{"compound": "Sn2S3Se", "space_group": "P1", "method": "DFT-LDA", "remark": "doubtful: it includes the strain energy of another functional's geometry", "energy relative to the P-1 ordering [meV atom⁻¹]": 1.931}
{"compound": "HfBi12O20", "space_group": "I23", "system": "+1.2% biaxial strain in the (001) plane", "method": "PET-OMAD-S (machine-learned potential)", "E_strained − E_unstrained [meV atom⁻¹]": 1.894, "mean in-plane stress (negative in compression) [GPa]": 1.540}
{"compound": "Bi2Ni9Mo", "space_group": "P4/mmm", "method": "r2SCAN meta-GGA", "density of states N(E) averaged over approximately E_F ± 0.4 eV [states/eV per atom]": 0.862}
{"compound": "Hf2Ru2C3", "space_group": "C2/m", "method": "PBEsol+DMFT", "largest long-lived d-shell local moment in the paramagnetic state [Bohr magnetons]": 0.098, "instantaneous d-shell moment (maximum over sites) [Bohr magnetons]": 1.552, "quasiparticle mass enhancement": 1.087}
{"compound": "SiAs", "space_group": "R3m", "system": "on the lattice of SiP", "method": "r2SCAN+D3(BJ)", "C33 [GPa]": 69.68, "C44 [GPa]": 16.85, "isotropic Poisson ratio (VRH)": 0.261}
{"compound": "MnNb8", "space_group": "I4/mmm", "method": "r2SCAN meta-GGA", "theoretical density [g/cm³]": 8.583, "average nearest-neighbor distance [Å]": 2.757, "a [Å]": 9.765, "unit cell dimension c [Å]": 3.239, "avg. NN distance at the Mn site (8 neighbors) [Å]": 2.722}
{"compound": "AlScY2N4", "space_group": "C2/m", "system": "+2% uniaxial strain along [010]", "method": "PET-MAD-S 1.6 (machine-learned potential)", "E_strained − E_unstrained [meV atom⁻¹]": 3.944, "stress along the uniaxial loading direction (positive for tension) [GPa]": 4.982}
{"compound": "Ga7P2As3Sb2", "space_group": "Cm", "method": "r2SCAN+rVV10", "hole eff. mass (directional harmonic avg.) [mₑ]": 0.222, "median photon energy of the optical transitions [eV]": 4.084}